crystal  symmetry  system  theory  remark  result
Ag$_3$AsSe$_4$  P$\bar{4}$3m  -  AM05  -  density of states within about 0.4 eV of the Fermi level 0.431 states/eV per atom
Na$_3$TeF  Pm$\bar{3}$m  -  MS-PBEl  doubtful  extinction coefficient at 193 nm 1.627
HfTaC$_2$  R$\bar{3}$m  Zr on the Ta site, substitution level 1/7  DFT (LDA)  -  density of states within about 0.4 eV of the Fermi level 0.263 states/eV per atom
MgYPt2  -  (110) film, about 7 Å thick  DFT-HSE06  -  calculated band gap 0.00 eV
(100)-oriented CsO$_2$Cl surface  Cmcm  thickness t = 12.9 Å  DFT-r2SCAN  -  ionization potential 4.91 eV
GaAlNAs  P2221  Se substituting for As, 1 in 8  DFT-r2SCAN  -  lattice constant a 5.031 Å; lattice constant b 5.049 Å; lattice constant c 5.064 Å; mean distance from the doped site to its 4 nearest neighbours 2.444 Å; change in volume per atom 0.184 %
Co$_6$SiGe$_2$  P$\bar{6}$2m  Zn on the Ge site, substitution level 1/6  r2SCAN+rVV10  -  density of states within about 0.4 eV of the Fermi level 0.817 states/eV per atom; spin polarisation near the Fermi level -67.01 %; largest spin moment on one atom 1.510 μB
In5AlAs3Sb3  Amm2  -  DFT-r2SCAN  doubtful: it includes the strain energy of another functional's geometry  formation energy -0.03 eV per atom
Ti4Ni5Ag3Al4  P-43m  -  DFT (LDA)  doubtful: it includes the strain energy of another functional's geometry  energy of mixing from TiAg2Al and TiNi2Al in the Fm-3m structure 59.06 meV/atom
(100)-oriented Rh$_2$CoSn surface  I4/mmm  thickness t = 8.0 Å  DFT-PBEsol  -  net magnetic moment 0.56 μB per atom
Ni4Zn3Ge  I4/mmm  (100) surface, 9.6 Å film  DFT-HSE06  -  density of states within about 0.2 eV of the Fermi level 0.389 states/eV per atom
(010)-oriented VMo surface  Pmmn  thickness t = 13.0 Å  DFT-HSE06  -  work function 4.76 eV